First-principles data

Crystal & Space group & System & Functional & Remark & Result \\
\hline
Ir4NiAu & #123 & - & r²SCAN+rVV10 & - & electronic density of states near the Fermi level (within about 0.2 eV) 0.988 states/eV per atom \\
Li3Ga & #225 & (110) biaxial strain, ε = -1.2% & MS2 & - & electronic density of states near the Fermi level (within about 0.2 eV) 0.385 states/eV per atom; average vF 8.267 10⁵ m/s; elastic strain energy 1.282 meV/atom; avg. in-plane stress (+ = tension) -1.063 GPa \\
Sc3LiIn3Si2 & #189 & - & DFT (PBEsol) & - & electronic density of states near the Fermi level (within about 0.2 eV) 0.481 states/eV per atom; isotropic shear modulus μ (Hill approximation) 27.50 GPa; Young's modulus (Voigt–Reuss–Hill average) 73.73 GPa; single-crystal elastic constant C11 124.7 GPa; single-crystal elastic constant C12 39.44 GPa; single-crystal elastic constant C13 74.69 GPa \\
WZrS2Se2 & #156 & lattice parameters set to WVS2Se2 values & DFT-LDA & - & electronic density of states near the Fermi level (within about 0.2 eV) 0.349 states/eV per atom \\
BaHfRuAs2 & #119 & - & HSE06 hybrid DFT & - & electronic density of states near the Fermi level (within about 0.2 eV) 0.427 states/eV per atom \\
Nb2W2TiC5 & #156 & - & DFT (PBEsol) & - & electronic density of states near the Fermi level (within about 0.2 eV) 0.539 states/eV per atom \\
HfAl5 & #65 & - & HSE06 hybrid DFT & - & electronic density of states near the Fermi level (within about 0.2 eV) 0.430 states/eV per atom \\
B2 NiAl & Pm-3m & +3% shear strain between [110] and [001] & r2SCAN meta-GGA & - & electronic density of states near the Fermi level (within about 0.2 eV) 0.406 states/eV per atom; average vF 7.130 10⁵ m/s; elastic strain energy 4.704 meV/atom; stress in shear 4.248 GPa \\
MoPd2 & #71 & - & HSE06 hybrid DFT & - & electronic density of states near the Fermi level (within about 0.2 eV) 0.486 states/eV per atom; average vF 6.059 10⁵ m/s \\
TiPdIrAu & #119 & - & r2SCAN meta-GGA & - & electronic density of states near the Fermi level (within about 0.2 eV) 0.432 states/eV per atom; average vF 4.733 10⁵ m/s; Drude plasma energy ħω_p averaged over directions 4.450 eV; Drude plasma frequency for light polarized in the basal plane 3.951 eV; intraband plasma frequency ωp (E ∥ c) 5.308 eV; direction-averaged resistivity scaling figure of merit (ρ0λ) 13.95 10⁻¹⁶ Ω m² \\
Ta4NbW & #12 & - & DFT-LDA & - & electronic density of states near the Fermi level (within about 0.2 eV) 1.160 states/eV per atom \\
V2GaC & #160 & lattice parameters set to Ta2GaC values & r2SCAN meta-GGA & - & electronic density of states near the Fermi level (within about 0.2 eV) 0.691 states/eV per atom; average vF 2.564 10⁵ m/s; Drude plasma energy ħω_p averaged over directions 3.347 eV; Drude plasma frequency for light polarized in the basal plane 3.804 eV; intraband plasma frequency ωp (E ∥ c) 2.160 eV; direction-averaged resistivity scaling figure of merit (ρ0λ) 14.95 10⁻¹⁶ Ω m² \\
CaPtCu4 & #187 & - & DFT (PBEsol) & - & electronic density of states near the Fermi level (within about 0.2 eV) 0.296 states/eV per atom; isotropic shear modulus μ (Hill approximation) 53.26 GPa; Young's modulus (Voigt–Reuss–Hill average) 139.7 GPa; single-crystal elastic constant C11 180.1 GPa; single-crystal elastic constant C12 81.69 GPa; single-crystal elastic constant C13 89.43 GPa \\
Sc4PAsBi2 & #10 & strained +5.4% in shear between [010] and [001] & DFT (PBEsol) & - & electronic density of states near the Fermi level (within about 0.2 eV) 0.394 states/eV per atom; elastic strain energy 8.642 meV/atom; stress in shear 2.292 GPa \\
In4PN2Sb & #115 & - & DFT (PBEsol) & - & electronic density of states near the Fermi level (within about 0.2 eV) 0.259 states/eV per atom; isotropic shear modulus μ (Hill approximation) 15.07 GPa; Young's modulus (Voigt–Reuss–Hill average) 42.47 GPa; single-crystal elastic constant C11 92.01 GPa; single-crystal elastic constant C12 77.18 GPa; single-crystal elastic constant C13 67.76 GPa \\
CdLa3O & #221 & -1% [110] uniaxial strain & optB88-vdW & doubtful & electronic density of states near the Fermi level (within about 0.2 eV) 0.677 states/eV per atom \\
Sr2CuZnO4 & #123 & +2% equibiaxial strain in (001), other strain components zero & HSE06 hybrid DFT & - & electronic density of states near the Fermi level (within about 0.2 eV) 0.073 states/eV per atom; elastic strain energy 8.466 meV/atom; avg. in-plane stress (+ = tension) 4.010 GPa \\
NbIr3 & #221 & +2% [111] uniaxial strain & DFT (PBEsol) & - & electronic density of states near the Fermi level (within about 0.2 eV) 0.405 states/eV per atom; average vF 5.999 10⁵ m/s; elastic strain energy 11.24 meV/atom; uniaxial stress (+ tensile, − compressive) 12.12 GPa \\
ZrPd2Cd & #225 & lattice parameters set to ZrPd2In values & DFT (PBEsol) & - & electronic density of states near the Fermi level (within about 0.2 eV) 0.652 states/eV per atom; average vF 5.020 10⁵ m/s \\
In3B2NAs4 & #160 & - & r²SCAN+SOC & - & electronic density of states near the Fermi level (within about 0.2 eV) 0.120 states/eV per atom \\
InSnSb & #216 & - & DFT (PBEsol) & - & electronic density of states near the Fermi level (within about 0.2 eV) 0.668 states/eV per atom; average vF 9.118 10⁵ m/s \\
CaAuSi3 & #107 & - & DFT (PBEsol) & - & electronic density of states near the Fermi level (within about 0.2 eV) 0.267 states/eV per atom; Drude plasma energy ħω_p averaged over directions 5.450 eV; Drude plasma frequency for light polarized in the basal plane 6.325 eV; direction-averaged resistivity scaling figure of merit (ρ0λ) 15.42 10⁻¹⁶ Ω m²; ρλ perpendicular to the c-axis 11.77 10⁻¹⁶ Ω m² \\
VWSe3Te & #156 & - & PBEsol+SOC & - & electronic density of states near the Fermi level (within about 0.2 eV) 0.288 states/eV per atom; largest on-site spin moment 0.774 μ_B; maximum on-site orbital magnetic moment (absolute value) 0.010 μ_B \\
NbRh & P2/m & at 12 GPa & optB86b-vdW & - & electronic density of states near the Fermi level (within about 0.2 eV) 0.950 states/eV per atom \\
Ti2Rh & I4/mmm & - & optB88-vdW & - & electronic density of states near the Fermi level (within about 0.2 eV) 0.490 states/eV per atom; average vF 4.055 10⁵ m/s \\
LaY2Cu & P4/mmm & - & r2SCAN meta-GGA & - & electronic density of states near the Fermi level (within about 0.2 eV) 1.231 states/eV per atom; average vF 3.050 10⁵ m/s; Drude plasma energy ħω_p averaged over directions 4.047 eV; Drude plasma frequency for light polarized in the basal plane 4.532 eV; intraband plasma frequency ωp (E ∥ c) 2.838 eV; direction-averaged resistivity scaling figure of merit (ρ0λ) 12.32 10⁻¹⁶ Ω m² \\
delta-WN & - & (10-10) biaxial strain, ε = -1% & r2SCAN meta-GGA & - & electronic density of states near the Fermi level (within about 0.2 eV) 0.481 states/eV per atom; average vF 7.486 10⁵ m/s; elastic strain energy 5.352 meV/atom; avg. in-plane stress (+ = tension) -8.634 GPa \\
Ca2Sn2GeP & P4mm & - & DFT (PBEsol) & - & electronic density of states near the Fermi level (within about 0.2 eV) 0.409 states/eV per atom; isotropic shear modulus μ (Hill approximation) 23.64 GPa; Young's modulus (Voigt–Reuss–Hill average) 59.95 GPa; single-crystal elastic constant C11 71.89 GPa; single-crystal elastic constant C12 44.55 GPa; single-crystal elastic constant C13 15.90 GPa \\
B2 CoSi & - & (001) biaxial strain, ε = -2.25% & r2SCAN meta-GGA & - & electronic density of states near the Fermi level (within about 0.2 eV) 0.438 states/eV per atom; average vF 3.226 10⁵ m/s; spin polarization around the Fermi energy -54.11 %; largest on-site spin moment 0.831 μ_B; elastic strain energy 8.439 meV/atom; avg. in-plane stress (+ = tension) -3.229 GPa \\
Mg2Nb2Ti & #139 & - & mBEEF & - & electronic density of states near the Fermi level (within about 0.2 eV) 0.884 states/eV per atom \\
LaNi4Zn & Cmmm & on the lattice of LaPd4Zn & SCAN+rVV10 & - & electronic density of states near the Fermi level (within about 0.2 eV) 0.777 states/eV per atom \\
Si7C & P-4m2 & - & DFT-LDA & - & electronic density of states near the Fermi level (within about 0.2 eV) 0.058 states/eV per atom \\